Computed values

r²SCAN run on YMg₂AgAu₄ in R3̄m finished: Drude plasma energy ħΩ_p = 5.39 eV, Fermi velocity vF (rms) = 7.47 ×10⁵ m/s, interconnect figure of merit ρλ = 13.6 ×10⁻¹⁶ Ω m², minimum plasma energy ħω_p = 4.41 eV, maximum plasma energy ħω_p = 5.82 eV, resistivity scaling figure of merit ρλ for the best axis = 12.0 ×10⁻¹⁶ Ω m²
r²SCAN run on Yb2TcH6 in Fm-3m finished: Drude plasma energy ħΩ_p = 0.25 eV, Fermi velocity vF (rms) = 0.11 ×10⁵ m/s, interconnect figure of merit ρλ = 102 ×10⁻¹⁶ Ω m²
r²SCAN run on MgNiAl in Pnma finished: Drude plasma energy ħΩ_p = 5.61 eV, Fermi velocity vF (rms) = 6.58 ×10⁵ m/s, interconnect figure of merit ρλ = 11.0 ×10⁻¹⁶ Ω m², minimum plasma energy ħω_p = 5.07 eV, maximum plasma energy ħω_p = 6.05 eV, resistivity scaling figure of merit ρλ for the best axis = 9.39 ×10⁻¹⁶ Ω m²
r²SCAN run on BaMg₅Ga₃ in Cmcm finished: Drude plasma energy ħΩ_p = 3.28 eV, Fermi velocity vF (rms) = 5.08 ×10⁵ m/s, interconnect figure of merit ρλ = 25.0 ×10⁻¹⁶ Ω m², minimum plasma energy ħω_p = 2.64 eV, maximum plasma energy ħω_p = 4.29 eV, resistivity scaling figure of merit ρλ for the best axis = 15.8 ×10⁻¹⁶ Ω m²
r²SCAN run on Y3ZrP4 in Cmmm finished: Drude plasma energy ħΩ_p = 4.05 eV, Fermi velocity vF (rms) = 8.05 ×10⁵ m/s, interconnect figure of merit ρλ = 24.3 ×10⁻¹⁶ Ω m², minimum plasma energy ħω_p = 3.98 eV, maximum plasma energy ħω_p = 4.13 eV, resistivity scaling figure of merit ρλ for the best axis = 23.6 ×10⁻¹⁶ Ω m²
r²SCAN run on Ag₅ZnGa in P4/mmm finished: Drude plasma energy ħΩ_p = 7.79 eV, Fermi velocity vF (rms) = 11.0 ×10⁵ m/s, interconnect figure of merit ρλ = 9.44 ×10⁻¹⁶ Ω m², minimum plasma energy ħω_p = 7.39 eV, maximum plasma energy ħω_p = 7.98 eV, resistivity scaling figure of merit ρλ for the best axis = 8.86 ×10⁻¹⁶ Ω m²
r²SCAN run on Cu₃AgAl₂ in C2/c finished: Drude plasma energy ħΩ_p = 6.37 eV, Fermi velocity vF (rms) = 9.95 ×10⁵ m/s, interconnect figure of merit ρλ = 13.0 ×10⁻¹⁶ Ω m², minimum plasma energy ħω_p = 5.25 eV, maximum plasma energy ħω_p = 7.11 eV, resistivity scaling figure of merit ρλ for the best axis = 11.0 ×10⁻¹⁶ Ω m²
r²SCAN run on SrLaAu₂ in P4/mmm finished: Drude plasma energy ħΩ_p = 4.85 eV, Fermi velocity vF (rms) = 5.60 ×10⁵ m/s, interconnect figure of merit ρλ = 12.4 ×10⁻¹⁶ Ω m², minimum plasma energy ħω_p = 4.46 eV, maximum plasma energy ħω_p = 5.03 eV, resistivity scaling figure of merit ρλ for the best axis = 11.8 ×10⁻¹⁶ Ω m²
r²SCAN run on VFeBeGa in F4̄3m finished: Drude plasma energy ħΩ_p = 1.13 eV, Fermi velocity vF (rms) = 2.37 ×10⁵ m/s, interconnect figure of merit ρλ = 94.8 ×10⁻¹⁶ Ω m²
r²SCAN run on Mg₂Pd₃Sn₃ in P6₃/mcm finished: Drude plasma energy ħΩ_p = 5.11 eV, Fermi velocity vF (rms) = 7.53 ×10⁵ m/s, interconnect figure of merit ρλ = 15.2 ×10⁻¹⁶ Ω m², minimum plasma energy ħω_p = 4.87 eV, maximum plasma energy ħω_p = 5.23 eV, resistivity scaling figure of merit ρλ for the best axis = 14.8 ×10⁻¹⁶ Ω m²
r²SCAN run on Mg₂CoIrGe₂ in Ibam finished: Drude plasma energy ħΩ_p = 3.06 eV, Fermi velocity vF (rms) = 3.64 ×10⁵ m/s, interconnect figure of merit ρλ = 20.6 ×10⁻¹⁶ Ω m², minimum plasma energy ħω_p = 2.68 eV, maximum plasma energy ħω_p = 3.49 eV, resistivity scaling figure of merit ρλ for the best axis = 15.8 ×10⁻¹⁶ Ω m²
r²SCAN run on UCu₂Si₂ in I4/mmm finished: Drude plasma energy ħΩ_p = 2.68 eV, Fermi velocity vF (rms) = 3.12 ×10⁵ m/s, interconnect figure of merit ρλ = 24.3 ×10⁻¹⁶ Ω m², minimum plasma energy ħω_p = 2.03 eV, maximum plasma energy ħω_p = 2.95 eV, resistivity scaling figure of merit ρλ for the best axis = 20.2 ×10⁻¹⁶ Ω m²
r²SCAN run on Y2Ru5SnB2 in P4/mbm finished: Drude plasma energy ħΩ_p = 3.41 eV, Fermi velocity vF (rms) = 2.87 ×10⁵ m/s, interconnect figure of merit ρλ = 14.8 ×10⁻¹⁶ Ω m², minimum plasma energy ħω_p = 2.58 eV, maximum plasma energy ħω_p = 4.65 eV, resistivity scaling figure of merit ρλ for the best axis = 9.52 ×10⁻¹⁶ Ω m²
r²SCAN run on Sr₂Rh₄SnGe₃ in P4̄m2 finished: Drude plasma energy ħΩ_p = 3.54 eV, Fermi velocity vF (rms) = 4.58 ×10⁵ m/s, interconnect figure of merit ρλ = 19.3 ×10⁻¹⁶ Ω m², minimum plasma energy ħω_p = 2.01 eV, maximum plasma energy ħω_p = 4.10 eV, resistivity scaling figure of merit ρλ for the best axis = 14.4 ×10⁻¹⁶ Ω m²
r²SCAN run on MgIr₇ in Fm3̄m finished: Drude plasma energy ħΩ_p = 7.27 eV, Fermi velocity vF (rms) = 6.20 ×10⁵ m/s, interconnect figure of merit ρλ = 6.28 ×10⁻¹⁶ Ω m²
r²SCAN run on La₈CO₄N₃ in R3̄m finished: Drude plasma energy ħΩ_p = 4.59 eV, Fermi velocity vF (rms) = 7.60 ×10⁵ m/s, interconnect figure of merit ρλ = 17.8 ×10⁻¹⁶ Ω m², minimum plasma energy ħω_p = 4.57 eV, maximum plasma energy ħω_p = 4.61 eV, resistivity scaling figure of merit ρλ for the best axis = 17.8 ×10⁻¹⁶ Ω m²